Computed values

With PBEsol ΔSCF on r2SCAN+rVV10 geometries, we obtain for a surface Al atom (bonded to 6 Ru and 4 Al, and to C of the adsorbate; level with the adsorbate-free surface's top heavy atom) beside reacted ZnMe2 (split into CH3Zn (on Ru) and CH3 (on Al and Ru)) on clean (110)-oriented RuAl surface (surface concentration Γ = 1.00 nm⁻²) (remark: its lab check passed, but had no case like this; other products may be lower) an EB(Al 2p3/2) − EB(substrate Al 2p3/2) of 0.67 eV.